Relaxed structures from a DFT study of these cases:
- an O vacancy with added S near the interface of amorphous La2O3 on amorphous SiO2
- an O vacancy near the interface of amorphous La2O3 on amorphous SiO2

They can include metastable forms and reference structures, such as a clean host or a free molecule. Learned potentials proposed many of the starting structures, and made any amorphous part.

A periodic cell (La36O123SSi35), relaxed in r2SCAN:
195
Lattice="11 0 0 0 11 0 0 0 26.0342" pbc="T T T"
La 4.876 10.454 0.05
Si 1.303 3.907 0.088
O 5.623 8.084 0.24
O 0.848 8.218 0.299
La 1.293 0.856 0.444
O 7.357 10.842 0.545
O 9.909 0.475 0.813
La 8.659 2.984 0.811
O 0.048 3.288 0.905
O 2.671 3.392 0.863
La 10.276 6.451 0.908
O 2.975 10.375 1.056
La 2.776 7.116 1.291
O 5.956 3.322 1.616
O 8.736 4.959 2.192
O 5.345 10.617 2.437
La 7.253 9.067 2.483
O 0.867 6.078 2.588
O 9.536 8.348 2.588
O 1.199 0.863 2.824
O 4.11 5.887 2.79
O 8.472 2.01 2.905
La 6.426 5.383 2.862
La 10.049 0.043 3.265
La 2.723 4.069 3.319
O 2.587 8.287 3.32
La 3.077 10.554 3.426
La 6.195 1.651 3.453
O 6.385 7.557 3.981
O 3.617 2.12 4.235
La 9.564 3.971 4.221
La 0.231 7.556 4.224
O 7.991 10.204 4.418
O 6.895 4.004 4.549
O 1.005 3.882 4.932
La 4.04 7.383 4.945
O 0.518 9.928 4.924
O 10.191 1.725 4.983
O 3.78 5.045 5.386
O 9.509 6.079 5.406
La 1.401 1.635 5.468
O 6.202 1.419 5.745
O 3.449 9.923 5.817
La 7.644 8.285 6.012
O 1.804 7.307 6.152
La 8.391 0.939 6.295
La 5.349 3.582 6.374
O 5.513 7.92 6.879
La 1.925 5.023 6.951
La 1.478 9.501 6.985
O 1.778 2.58 7.528
O 7.484 10.177 7.478
O 8.847 2.954 7.582
La 5.053 10.444 7.611
O 10.575 0.177 7.695
La 9.033 5.528 7.704
O 6.702 4.952 7.977
O 8.979 7.818 7.952
O 3.861 4.559 8.226
O 5.404 1.881 8.436
O 0.103 4.819 8.451
O 2.809 10.809 8.524
La 10.756 2.268 8.816
La 5.138 6.544 8.842
La 9.28 9.813 9.147
La 3.336 2.421 9.341
La 7.231 3.007 9.337
O 5.047 9.117 9.712
O 8.851 1.354 10.091
O 8.908 4.864 10.325
S 2.635 6.916 10.317
O 0.171 9.254 10.499
O 1.182 3.164 10.627
La 2.515 9.847 10.604
La 0.359 5.254 10.681
O 5.983 6.468 11.116
O 2.942 0.997 11.243
O 8.456 9.76 11.401
O 4.08 3.768 11.598
La 6.32 8.848 11.569
O 6.636 2.787 11.666
La 8.39 1.064 12.272
La 7.906 5.348 12.288
Si 5.348 3.289 12.495
O 5.912 10.988 12.482
La 10.292 8.79 12.601
La 2.077 2.426 12.662
La 4.108 6.072 12.672
O 10.457 6.229 12.821
O 10.957 1.435 12.883
O 1.666 9.507 12.979
O 1.731 4.952 13.135
O 8.88 3.354 13.282
O 5.789 4.594 13.348
O 8.059 7.646 13.309
O 4.707 2.151 13.502
Si 5.109 0.582 13.723
O 5.542 7.734 13.79
Si 0.474 5.599 13.93
O 9.697 10.573 14.086
O 3.697 10.875 14.101
Si 10.728 0.776 14.347
Si 2.264 10.13 14.322
Si 6.989 7.755 14.53
Si 9.464 3.442 14.769
O 1.219 0.278 14.91
O 6.189 0.58 14.947
O 10.709 4.507 14.861
O 0.982 6.838 14.902
O 10.04 1.982 15.266
O 3.522 6.317 15.405
O 2.561 8.904 15.358
O 7.209 9.133 15.376
O 7.299 6.52 15.576
O 8.237 4.018 15.7
Si 2.259 7.371 15.733
Si 6.7 10.506 16.037
O 5.613 4.68 16.246
Si 7.204 5.097 16.338
Si 4.213 5.382 16.603
O 7.87 0.209 16.907
O 3.067 4.291 16.968
O 5.405 10.21 16.963
O 2.091 7.35 17.345
O 0.965 2.827 17.772
O 7.611 5.165 17.928
O 4.457 6.394 17.85
Si 8.288 1.12 18.163
O 9.895 1.3 18.229
O 7.579 2.578 18.187
Si 2.362 3.512 18.199
Si 3.318 7.412 18.418
Si 5.162 9.868 18.509
O 3.905 8.882 18.614
O 3.416 2.381 18.665
Si 10.75 2.546 18.813
O 9.762 3.835 18.912
Si 8.138 3.95 18.867
O 6.535 9.19 19.082
O 4.81 0.218 19.33
O 1.918 4.515 19.402
O 7.821 0.428 19.542
Si 3.741 1.307 19.829
O 2.813 6.912 19.839
Si 7.579 9.938 20.075
O 9.03 9.235 20.249
O 2.39 0.546 20.29
O 0.351 2.206 20.289
O 7.612 4.086 20.395
Si 2.463 5.514 20.546
Si 1.079 1.019 21.131
O 4.372 2.16 21.057
O 3.806 4.814 21.097
O 0.299 8.22 21.189
O 0.015 10.819 21.234
Si 10.227 9.419 21.346
O 6.774 10.056 21.458
O 1.448 5.932 21.746
Si 4.373 3.542 21.893
Si 7.434 3.852 21.98
Si 1.3 7.491 22.237
O 2.819 8.12 22.226
O 5.858 3.895 22.37
O 7.988 2.404 22.49
O 1.637 1.548 22.555
O 8.124 5.041 22.812
O 9.488 9.377 22.773
Si 6.25 10.111 22.945
O 3.485 3.353 23.236
O 4.688 9.739 23.15
Si 3.822 8.387 23.447
O 6.335 0.598 23.572
O 0.763 7.77 23.731
Si 2.441 2.204 23.802
O 4.897 7.23 23.755
O 7.117 9.079 23.837
Si 7.524 1.686 23.882
Si 8.699 8.715 23.991
O 8.913 7.139 24.102
Si 8.248 5.664 24.301
O 8.768 0.866 24.543
O 1.33 2.986 24.707
O 0.929 10.353 24.695
O 3.353 1.343 24.825
O 2.975 8.633 24.82
Si 1.269 8.831 24.917
O 6.956 2.723 24.952
O 6.784 5.913 25
O 9.151 4.876 25.33
Si 5.453 6.829 25.258
O 9.174 9.338 25.4
La 4.811 3.529 25.727
O 1.287 5.482 25.92
O 4.402 5.791 25.895
Si 8.798 10.863 25.866

A periodic cell (La36O123SSi35, charge +1, net moment 1 μB), relaxed in r2SCAN:
195
Lattice="11 0 0 0 11 0 0 0 26.0342" pbc="T T T"
Si 1.487 3.884 0.015
O 4.753 5.785 0.176
O 5.871 8.137 0.197
O 1.038 8.165 0.327
La 1.468 0.823 0.417
O 7.541 10.917 0.519
La 8.858 2.957 0.716
O 2.875 3.313 0.735
O 10.103 0.432 0.799
La 10.447 6.405 0.849
O 0.284 3.359 0.981
O 3.126 10.382 1.011
La 2.919 7.096 1.357
O 6.208 3.2 1.505
O 8.86 4.921 2.124
La 7.459 8.953 2.218
O 5.511 10.62 2.3
O 1.069 6.023 2.511
O 9.663 8.2 2.483
La 6.523 5.241 2.795
O 1.516 0.908 2.942
O 8.852 2.053 2.878
La 2.545 3.955 3.118
O 4.132 5.627 3.121
La 6.652 1.437 3.315
O 2.802 8.332 3.319
La 10.293 0.039 3.352
La 3.369 10.558 3.379
O 6.542 7.465 3.772
O 8.065 10.386 4
La 9.726 3.967 4.122
La 0.312 7.467 4.24
O 7.162 3.876 4.529
O 3.709 2.588 4.571
O 1.103 4.105 5.001
La 4.211 7.248 4.974
O 10.482 1.692 5.072
O 10.998 9.592 5.238
O 9.515 6.189 5.283
O 6.356 1.228 5.617
La 1.748 1.772 5.649
La 7.911 8.361 5.696
O 3.06 10.617 5.793
O 1.94 7.341 6.017
La 5.459 3.432 6.204
La 8.589 1.09 6.287
O 4.211 5.453 6.469
O 5.648 8.347 6.498
La 1.945 5.193 7.061
La 1.564 9.448 7.072
O 7.931 10.213 7.218
La 9.028 5.356 7.494
La 5.35 10.53 7.476
O 9.123 2.844 7.747
O 2.01 2.736 7.762
O 6.706 4.75 7.86
O 8.176 7.463 7.895
O 5.498 1.955 8.258
O 0.111 5.629 8.315
La 5.831 6.892 8.561
O 0.046 10.613 8.616
O 3.284 10.694 8.743
La 10.848 1.959 9.34
O 6.25 9.182 9.334
La 8.872 9.479 9.305
La 3.449 1.943 9.423
La 7.326 3.048 9.383
S 2.791 7.086 9.478
O 8.768 1.308 10.207
O 8.739 5.001 10.218
La 0.055 5.871 10.569
La 1.749 9.764 10.621
O 0.647 3.615 10.726
O 10.633 8.367 10.736
O 1.841 1.104 10.868
O 5.93 6.58 10.958
O 3.795 3.665 11.349
O 3.554 8.44 11.452
O 6.361 2.816 11.573
La 5.967 8.953 11.607
O 8.237 9.829 11.578
La 7.657 5.391 12.231
La 8.102 1.079 12.394
Si 5.043 3.354 12.352
La 3.871 6.31 12.405
O 5.601 0.148 12.464
La 1.642 2.775 12.527
O 10.127 6.269 12.921
La 9.818 8.748 12.928
O 10.726 1.549 12.983
O 1.575 5.325 12.951
O 1.147 9.672 12.969
O 5.458 4.699 13.133
O 8.586 3.39 13.304
O 7.718 7.59 13.337
O 4.37 2.271 13.413
Si 4.752 0.704 13.698
O 3.302 0.008 13.937
Si 0.299 5.703 13.882
O 5.24 7.701 13.859
O 9.356 10.748 14.173
Si 1.915 10.21 14.27
Si 10.471 0.876 14.437
O 10.73 4.38 14.646
Si 6.675 7.796 14.569
Si 9.312 3.533 14.726
O 0.899 0.272 15.031
O 5.759 0.666 14.984
O 0.739 6.858 14.981
O 2.355 8.922 15.174
O 6.955 9.29 15.182
O 9.786 2.092 15.345
O 3.309 6.326 15.363
O 8.217 4.327 15.662
Si 2.095 7.42 15.689
O 7.078 6.742 15.765
Si 6.456 10.594 15.98
O 5.521 4.755 16.177
Si 7.084 5.244 16.379
Si 4.099 5.438 16.527
O 7.68 0.304 16.774
O 3.006 4.325 16.976
O 5.302 10.152 17.019
O 2.019 7.521 17.309
O 0.952 2.825 17.756
O 4.367 6.473 17.755
Si 8.224 1.133 18.043
O 7.489 5.184 17.969
O 9.836 1.316 18.088
O 7.511 2.587 18.146
Si 2.371 3.464 18.182
Si 3.239 7.459 18.386
O 3.454 2.317 18.543
Si 5.153 9.834 18.581
Si 10.694 2.53 18.738
O 9.708 3.827 18.846
Si 8.082 3.946 18.837
O 3.881 8.876 18.757
O 6.543 9.147 19.115
O 4.86 0.207 19.393
O 7.861 0.371 19.417
O 1.998 4.357 19.496
Si 3.773 1.325 19.778
O 2.696 6.852 19.757
Si 7.651 9.91 20.026
O 2.405 0.593 20.235
O 0.262 2.155 20.224
O 9.102 9.203 20.233
O 7.595 4.046 20.385
Si 2.501 5.472 20.543
O 4.373 2.239 20.983
Si 1.082 1.033 21.065
O 3.912 4.911 21.114
O 0.405 8.19 21.204
O 0.083 10.785 21.207
Si 10.316 9.381 21.317
O 6.919 10.1 21.448
O 1.5 5.874 21.769
Si 4.42 3.586 21.865
Si 7.476 3.792 21.965
Si 1.399 7.438 22.244
O 2.953 7.993 22.247
O 8.037 2.326 22.429
O 5.909 3.845 22.416
O 1.648 1.581 22.488
O 8.212 4.966 22.792
O 9.613 9.341 22.767
Si 6.397 10.014 22.927
O 4.848 9.596 23.141
O 3.513 3.377 23.203
Si 3.953 8.268 23.468
O 6.489 0.472 23.641
Si 2.496 2.186 23.728
O 0.888 7.745 23.75
Si 7.667 1.608 23.843
O 7.252 8.934 23.77
O 4.962 7.073 23.871
Si 8.841 8.648 23.969
O 9.098 7.074 24.095
Si 8.413 5.603 24.261
O 8.959 0.849 24.501
O 3.431 1.3 24.712
O 1.38 2.92 24.686
O 1.047 10.306 24.735
O 3.117 8.602 24.832
O 7.122 2.674 24.898
Si 1.42 8.788 24.93
O 6.973 5.872 25.012
O 9.345 4.8 25.261
Si 5.665 6.802 25.337
O 9.264 9.298 25.393
La 5.021 3.514 25.631
O 1.542 5.456 25.85
Si 8.983 10.857 25.834
La 5.016 10.479 25.99

A periodic cell (La36O123SSi35, charge +1, net moment 1 μB), relaxed in r2SCAN:
195
Lattice="11 0 0 0 11 0 0 0 26.0342" pbc="T T T"
O 5.638 8.03 0.141
Si 1.309 3.85 0.184
O 0.93 8.15 0.298
La 1.296 0.754 0.461
O 7.368 10.848 0.512
O 9.926 0.4 0.826
La 8.637 2.904 0.796
La 10.277 6.432 0.807
O 2.731 3.412 0.904
O 3.021 10.363 0.991
O 0.097 3.24 1.096
La 2.82 6.963 1.259
O 6.053 3.256 1.723
O 8.783 4.931 2.111
La 7.262 8.86 2.232
O 5.402 10.45 2.324
O 0.846 5.844 2.54
O 9.55 8.31 2.514
O 4.398 5.907 2.726
O 1.251 0.591 2.922
O 8.687 1.987 2.928
La 6.757 5.132 3.236
La 3.157 3.98 3.291
O 2.662 8.214 3.288
La 3.238 10.498 3.33
La 10.042 10.923 3.324
La 6.363 1.352 3.444
La 10.301 3.882 3.733
O 6.683 7.434 3.977
O 7.831 10.367 4.038
O 3.884 1.977 4.089
La 0.343 7.456 4.151
La 4.273 7.289 4.81
O 7.229 3.647 4.919
O 1.442 3.821 4.868
O 10.471 1.619 5.064
O 9.876 5.768 5.086
O 4.15 5.018 5.316
O 10.546 9.299 5.433
La 1.717 1.59 5.554
La 8.023 8.593 5.746
O 6.11 1.119 5.806
O 2.831 10.457 5.814
O 2.062 7.242 5.99
La 8.441 1.387 6.155
La 5.438 3.439 6.456
O 5.614 8.297 6.638
La 2.081 5.064 6.932
La 1.472 9.209 7.09
La 9.125 5.338 7.266
O 7.913 10.441 7.28
La 5.39 10.513 7.573
O 1.854 2.534 7.699
O 9.169 2.876 7.803
O 6.85 4.805 7.863
O 8.35 7.505 7.858
O 3.945 4.581 8.191
O 0.201 5.6 8.229
O 5.508 1.912 8.509
La 5.917 6.872 8.627
O 3.19 9.869 8.762
O 0.134 10.632 8.785
La 10.966 2.051 9.227
La 8.917 9.547 9.268
La 3.516 2.72 9.416
O 6.402 9.137 9.425
La 7.44 3.09 9.452
S 3.043 7.521 9.911
O 8.875 1.388 10.299
O 8.838 4.997 10.332
La 0.11 5.921 10.457
O 0.928 3.713 10.615
La 1.607 10 10.573
O 10.65 8.385 10.742
O 2.07 1.257 10.774
O 5.999 6.575 11.115
O 3.93 3.891 11.586
O 8.317 9.828 11.614
O 6.469 2.898 11.681
La 6.189 8.944 11.659
La 7.81 5.38 12.326
O 5.665 0.113 12.445
La 8.211 1.101 12.427
La 1.731 2.794 12.498
Si 5.183 3.398 12.517
La 4.028 6.229 12.538
O 10.227 6.251 12.912
La 9.935 8.725 12.942
O 10.884 1.488 12.996
O 1.687 5.3 13.007
O 1.334 9.58 12.984
O 8.729 3.366 13.348
O 4.456 2.247 13.447
O 5.608 4.708 13.357
O 7.794 7.643 13.398
Si 4.853 0.677 13.698
Si 0.389 5.691 13.892
O 5.297 7.76 13.871
O 3.424 10.961 13.976
O 9.466 10.725 14.186
Si 2.043 10.153 14.307
Si 10.595 0.839 14.458
Si 6.729 7.803 14.622
O 10.806 4.402 14.704
Si 9.419 3.513 14.787
O 5.906 0.659 14.944
O 0.813 6.876 14.964
O 1.004 0.197 15.053
O 2.49 8.878 15.226
O 6.98 9.252 15.326
O 9.928 2.066 15.365
O 3.383 6.27 15.392
O 8.279 4.278 15.7
O 7.092 6.671 15.745
Si 2.168 7.376 15.713
Si 6.504 10.617 16.031
O 5.563 4.682 16.249
Si 7.125 5.191 16.404
Si 4.137 5.367 16.582
O 7.739 0.313 16.811
O 3.03 4.256 16.999
O 5.285 10.315 17.043
O 2.037 7.431 17.325
O 0.92 2.807 17.804
O 4.388 6.411 17.802
O 7.533 5.203 17.989
Si 8.213 1.158 18.099
O 7.518 2.62 18.141
O 9.822 1.312 18.194
Si 2.337 3.456 18.224
Si 3.26 7.42 18.402
Si 5.106 9.879 18.577
O 3.384 2.309 18.668
O 3.868 8.87 18.664
Si 10.684 2.534 18.823
O 9.701 3.833 18.925
Si 8.078 3.96 18.881
O 6.5 9.185 19.082
O 4.763 0.182 19.474
O 7.753 0.433 19.461
O 1.923 4.427 19.462
O 2.74 6.868 19.799
Si 3.683 1.295 19.892
Si 7.575 9.949 20.032
O 9.037 9.271 20.208
O 2.322 0.552 20.349
O 0.253 2.178 20.308
O 7.533 4.039 20.405
Si 2.44 5.487 20.557
O 4.278 2.189 21.109
Si 1.012 1.034 21.182
O 3.794 4.854 21.164
O 0.291 8.218 21.169
Si 10.208 9.404 21.34
O 10.969 10.819 21.327
O 6.831 10.078 21.448
O 1.404 5.91 21.739
Si 4.318 3.562 21.957
Si 7.384 3.808 21.989
Si 1.282 7.471 22.212
O 2.806 8.086 22.182
O 5.821 3.857 22.432
O 7.949 2.359 22.49
O 1.573 1.593 22.599
O 8.115 4.994 22.798
O 9.46 9.265 22.757
Si 6.267 10.061 22.914
O 4.699 9.694 23.085
O 3.426 3.385 23.307
Si 3.838 8.336 23.378
O 6.348 0.522 23.606
O 4.92 7.181 23.666
O 0.768 7.739 23.721
O 7.103 9.003 23.809
Si 7.528 1.629 23.883
Si 2.411 2.2 23.853
Si 8.679 8.64 23.99
O 8.892 7.066 24.186
Si 8.23 5.575 24.3
O 8.803 0.841 24.534
O 0.941 10.296 24.716
O 3.357 1.317 24.828
O 1.289 2.884 24.837
O 3.013 8.591 24.77
Si 1.313 8.776 24.905
O 6.953 2.652 24.967
O 6.748 5.795 24.977
Si 5.441 6.767 25.176
O 9.145 4.771 25.311
O 9.152 9.288 25.395
La 4.885 3.524 25.79
O 4.336 5.757 25.77
O 1.251 5.406 25.903
Si 8.819 10.828 25.851
La 4.886 10.415 25.957

A periodic cell (La36O123SSi35, charge +4, net moment 2 μB), relaxed in r2SCAN:
195
Lattice="11 0 0 0 11 0 0 0 26.0342" pbc="T T T"
Si 1.332 3.818 0.056
O 4.472 5.803 0.073
O 5.787 8.065 0.148
O 0.877 8.182 0.222
La 1.332 0.662 0.415
O 7.387 10.866 0.548
O 2.813 3.452 0.69
La 10.196 6.481 0.663
O 9.932 0.411 0.816
La 8.763 2.877 0.752
O 3.014 10.175 0.954
O 0.219 3.168 1.08
La 2.65 7.011 1.101
O 5.801 3.342 1.773
O 8.978 4.912 2.056
La 7.262 8.818 2.178
O 5.388 10.382 2.261
O 0.82 5.948 2.376
O 9.536 8.25 2.469
O 1.27 0.358 2.874
La 3.535 3.739 2.949
O 8.615 2.127 2.995
O 2.961 7.88 3.234
La 6.322 1.262 3.268
La 3.266 10.274 3.274
La 10.047 10.997 3.304
La 7.063 5.101 3.354
La 10.653 3.95 3.548
O 3.866 1.72 3.791
O 7.8 10.415 3.94
O 6.712 7.381 3.97
La 0.401 7.534 4.004
O 4.91 5.002 4.352
O 1.865 3.838 4.595
O 10.664 1.778 4.949
O 10.534 5.651 5.185
La 4.356 7.231 5.181
O 7.705 4.093 5.322
O 10.481 9.391 5.302
La 1.919 1.648 5.43
O 6.192 1.496 5.669
La 8.035 8.796 5.699
O 2.858 10.518 5.841
La 8.533 1.713 5.944
O 1.966 7.419 5.903
La 5.531 3.784 6.402
La 1.741 5.209 6.637
O 5.707 8.604 6.551
La 1.284 9.36 6.98
La 9.076 5.37 7.131
O 4.138 5.678 7.085
O 7.907 10.722 7.202
La 5.558 10.789 7.468
O 1.974 2.812 7.567
O 8.302 7.574 7.737
O 9.214 2.986 7.774
O 6.833 4.887 7.988
O 0.154 5.647 8.204
O 5.369 2.188 8.416
La 6.072 7.077 8.554
O 0.179 10.809 8.746
O 2.888 9.162 8.835
La 10.959 2.168 9.148
La 8.908 9.838 9.301
La 3.405 2.918 9.399
La 7.451 3.122 9.444
O 6.393 9.387 9.377
S 3.113 7.457 9.822
O 8.904 1.353 10.21
O 8.86 4.971 10.338
O 1.052 3.773 10.523
La 0.001 5.918 10.452
O 2.276 1.353 10.617
La 1.578 10.116 10.635
O 10.724 8.491 10.682
O 5.99 6.703 11.026
O 3.382 8.252 11.157
O 3.947 3.973 11.539
O 6.475 2.94 11.631
O 8.329 9.884 11.587
La 6.164 9 11.675
La 7.778 5.433 12.337
La 8.211 1.143 12.43
O 5.747 0.191 12.472
La 1.795 2.866 12.502
Si 5.192 3.442 12.468
La 3.997 6.28 12.718
O 10.99 1.542 12.935
O 10.226 6.295 12.869
La 9.931 8.768 12.941
O 1.667 5.313 12.998
O 1.272 9.645 12.976
O 8.746 3.416 13.295
O 5.634 4.735 13.327
O 4.438 2.297 13.382
O 7.8 7.675 13.371
Si 4.847 0.729 13.684
O 3.402 0 13.843
Si 0.372 5.743 13.883
O 5.325 7.793 13.886
O 9.505 10.806 14.09
Si 2.042 10.2 14.278
Si 10.643 0.904 14.406
Si 6.764 7.85 14.628
O 10.779 4.473 14.699
Si 9.405 3.566 14.758
O 0.81 6.95 14.915
O 1.029 0.259 15.033
O 5.808 0.702 14.988
O 2.51 8.92 15.172
O 7.014 9.332 15.243
O 9.94 2.114 15.289
O 3.36 6.31 15.374
O 8.244 4.307 15.65
O 7.13 6.723 15.745
Si 2.156 7.436 15.701
Si 6.465 10.635 16.024
O 5.551 4.753 16.208
Si 7.118 5.231 16.397
Si 4.118 5.4 16.579
O 7.696 0.338 16.788
O 3.017 4.278 16.968
O 5.271 10.209 17.015
O 2.022 7.497 17.304
O 0.893 2.839 17.753
O 4.356 6.444 17.793
O 7.521 5.203 17.977
Si 8.199 1.162 18.078
O 9.806 1.33 18.12
O 7.489 2.618 18.131
Si 2.329 3.441 18.175
Si 3.225 7.44 18.409
O 3.37 2.273 18.576
Si 5.101 9.853 18.574
O 3.844 8.874 18.726
Si 10.667 2.537 18.78
O 9.674 3.826 18.932
Si 8.052 3.952 18.871
O 6.494 9.167 19.086
O 4.791 0.196 19.421
O 7.786 0.411 19.44
O 1.956 4.365 19.459
Si 3.675 1.282 19.816
O 2.679 6.838 19.775
Si 7.577 9.936 20.016
O 9.018 9.226 20.219
O 2.325 0.518 20.276
O 0.248 2.142 20.251
O 7.477 4.012 20.393
Si 2.429 5.451 20.538
O 4.244 2.196 21.04
Si 1.011 0.991 21.104
O 0.308 8.191 21.131
O 3.793 4.869 21.19
Si 10.214 9.367 21.314
O 10.967 10.784 21.288
O 6.828 10.108 21.435
O 1.377 5.852 21.719
Si 4.297 3.536 21.922
Si 7.352 3.767 21.968
Si 1.279 7.416 22.163
O 2.827 7.985 22.183
O 1.587 1.535 22.529
O 7.929 2.328 22.492
O 5.794 3.792 22.471
O 8.075 4.968 22.773
O 9.502 9.209 22.761
Si 6.272 10.021 22.893
O 4.72 9.593 23.108
O 3.424 3.324 23.298
Si 3.838 8.246 23.386
O 6.339 0.47 23.637
O 0.749 7.706 23.674
Si 2.395 2.121 23.792
O 4.863 7.067 23.799
O 7.114 8.953 23.771
Si 7.538 1.575 23.872
Si 8.685 8.607 23.974
O 8.867 7.026 24.229
Si 8.213 5.524 24.269
O 8.816 0.786 24.514
O 0.923 10.298 24.642
O 3.331 1.236 24.791
O 1.253 2.803 24.767
O 2.978 8.546 24.755
Si 1.285 8.777 24.806
O 7.008 2.586 25.008
O 6.734 5.708 24.994
O 9.139 4.708 25.269
Si 5.5 6.758 25.283
O 9.13 9.254 25.404
La 4.953 3.557 25.555
O 1.203 5.376 25.794
Si 8.822 10.805 25.846
La 4.884 10.393 25.888

A periodic cell (La36O123SSi35, charge +2), relaxed in r2SCAN:
195
Lattice="11 0 0 0 11 0 0 0 26.0342" pbc="T T T"
O 4.451 5.809 0.044
Si 1.355 3.82 0.095
O 5.79 8.059 0.124
O 0.884 8.185 0.191
La 1.333 0.644 0.405
O 7.388 10.855 0.498
O 2.838 3.433 0.707
O 9.931 0.42 0.79
La 8.807 2.88 0.79
La 10.201 6.518 0.77
O 3.015 10.132 0.903
O 0.251 3.161 1.115
La 2.643 7.029 1.126
O 5.822 3.341 1.75
O 9.022 4.891 2.094
La 7.282 8.811 2.196
O 5.392 10.388 2.217
O 0.838 6.006 2.441
O 9.529 8.214 2.425
O 1.273 0.352 2.794
O 8.618 2.122 2.992
La 3.534 3.731 2.989
La 3.273 10.286 3.243
La 6.352 1.257 3.282
O 2.97 7.882 3.254
La 10.072 10.999 3.338
La 7.105 5.081 3.392
La 10.684 3.995 3.644
O 3.857 1.711 3.793
O 7.807 10.39 3.901
O 6.723 7.358 3.952
La 0.518 7.584 4.182
O 4.959 4.951 4.331
O 1.91 3.842 4.67
O 10.703 1.817 4.948
La 4.428 7.211 5.152
O 10.475 9.428 5.213
O 7.804 4.126 5.34
O 10.616 5.682 5.264
La 1.946 1.642 5.481
O 6.269 1.528 5.596
La 8.112 8.805 5.736
O 2.892 10.458 5.655
La 8.575 1.697 6.015
O 2.074 7.444 6.053
La 5.586 3.771 6.446
O 5.697 8.561 6.56
La 1.867 5.185 6.786
O 4.266 5.709 7.013
La 9.135 5.381 7.191
O 8.024 10.682 7.192
La 1.778 9.438 7.267
La 5.562 10.731 7.522
O 2.142 2.766 7.586
O 8.367 7.581 7.737
O 9.255 2.976 7.819
O 6.878 4.887 7.988
O 0.214 5.572 8.265
O 5.604 2.143 8.367
La 6.003 7.02 8.559
O 3.366 10.808 8.647
O 0.224 10.668 8.746
La 10.957 2.071 9.244
La 8.959 9.733 9.298
La 3.503 2.088 9.367
O 6.442 9.326 9.351
La 7.499 3.16 9.485
S 3.045 7.459 9.723
O 8.926 1.351 10.244
O 8.787 5.082 10.361
La 0.012 5.929 10.503
O 0.691 3.69 10.692
La 1.664 9.963 10.684
O 10.671 8.48 10.757
O 1.941 1.226 10.867
O 5.972 6.663 11.014
O 3.527 8.373 11.09
O 3.863 3.769 11.353
O 6.422 2.849 11.62
La 6.093 9.005 11.617
O 8.291 9.898 11.602
La 7.705 5.449 12.34
O 5.587 0.154 12.442
La 8.185 1.133 12.433
Si 5.087 3.383 12.362
La 3.946 6.29 12.432
La 1.67 2.866 12.521
O 1.605 5.397 12.913
O 10.138 6.31 12.916
O 10.836 1.549 13.036
La 9.861 8.785 12.959
O 1.216 9.664 13.021
O 5.488 4.717 13.182
O 8.658 3.41 13.323
O 4.364 2.292 13.378
O 7.727 7.69 13.371
Si 4.766 0.733 13.685
O 5.236 7.757 13.826
Si 0.329 5.748 13.857
O 3.334 0.022 13.975
O 9.397 10.789 14.197
Si 1.964 10.209 14.337
Si 10.534 0.893 14.49
O 10.792 4.413 14.626
Si 6.654 7.848 14.59
Si 9.374 3.566 14.751
O 5.805 0.729 14.943
O 0.763 6.905 14.946
O 0.929 0.24 15.106
O 2.431 8.912 15.214
O 6.889 9.318 15.249
O 3.325 6.285 15.35
O 9.85 2.129 15.374
O 8.265 4.382 15.656
O 7.039 6.744 15.739
Si 2.125 7.4 15.687
Si 6.429 10.665 15.997
O 5.54 4.72 16.167
Si 7.088 5.252 16.377
Si 4.102 5.375 16.519
O 7.683 0.339 16.765
O 3.02 4.238 16.939
O 5.241 10.324 17.032
O 2.006 7.443 17.301
O 0.892 2.818 17.757
O 4.357 6.403 17.751
O 7.48 5.214 17.968
Si 8.18 1.168 18.052
O 9.789 1.323 18.137
O 7.479 2.628 18.112
Si 2.333 3.426 18.158
Si 3.237 7.41 18.366
O 3.366 2.256 18.583
Si 5.087 9.866 18.561
O 3.855 8.852 18.655
Si 10.652 2.542 18.771
Si 8.04 3.966 18.848
O 9.665 3.84 18.889
O 6.487 9.176 19.058
O 7.746 0.425 19.416
O 1.966 4.372 19.43
O 4.748 0.159 19.475
Si 3.652 1.274 19.836
O 2.724 6.837 19.759
Si 7.571 9.944 19.99
O 9.028 9.255 20.177
O 2.286 0.536 20.289
O 0.218 2.17 20.257
O 7.501 4.026 20.384
Si 2.44 5.454 20.513
Si 0.98 1.025 21.123
O 4.228 2.193 21.05
O 0.329 8.23 21.095
O 3.79 4.862 21.18
Si 10.21 9.382 21.295
O 10.935 10.816 21.304
O 6.843 10.089 21.419
O 1.369 5.87 21.671
Si 4.298 3.538 21.927
Si 7.367 3.771 21.962
Si 1.288 7.434 22.128
O 2.843 7.983 22.149
O 5.804 3.797 22.439
O 1.565 1.581 22.535
O 7.939 2.326 22.468
O 9.485 9.177 22.722
O 8.09 4.955 22.789
Si 6.277 10.033 22.879
O 4.726 9.594 23.066
O 3.427 3.342 23.298
Si 3.85 8.245 23.359
O 6.338 0.491 23.598
O 0.755 7.707 23.635
Si 2.395 2.146 23.804
O 4.88 7.071 23.768
O 7.118 8.978 23.77
Si 7.552 1.578 23.859
Si 8.686 8.606 23.965
O 8.851 7.028 24.215
Si 8.22 5.521 24.29
O 8.826 0.763 24.467
O 0.932 10.29 24.593
O 2.983 8.534 24.716
O 3.33 1.239 24.773
O 1.261 2.829 24.781
Si 1.293 8.772 24.778
O 7.04 2.592 24.992
O 6.725 5.698 24.985
O 9.144 4.728 25.302
Si 5.491 6.753 25.266
O 9.16 9.26 25.375
La 4.984 3.552 25.612
Si 8.83 10.806 25.82
O 1.23 5.38 25.851
La 4.906 10.38 25.892
